DFT results

We ran r²SCAN on a PdSi/β-Ga<sub>2</sub>O<sub>3</sub> (001) Schottky contact and found that its specific interfacial energy is 0.77 J/m².

When a Hf<sub>3</sub>Rh<sub>5</sub>/BeTe (001) Schottky contact is calculated with r²SCAN, the specific interfacial energy is 1.08 J/m².

We ran HSE06 with spin–orbit coupling on the junction between GaAs and Cd<sub>0.625</sub>Zn<sub>0.375</sub>S, coherently strained to (110)-oriented GaAs (remark: this method failed a lab check: barrier for electrons) and found that its CBM of Cd0.625Zn0.375S relative to GaAs is -0.336 eV.

We ran r2SCAN+rVV10 on Cu<sub>2</sub>SiS<sub>3</sub> (010) [Cc]/CdTe (110) [F-43m] and found that its ideal work of separation (W<sub>sep</sub>) is 0.34 J/m², its shortest distance across the interface is 2.56 Å and its interface dipole potential is 0.60 eV.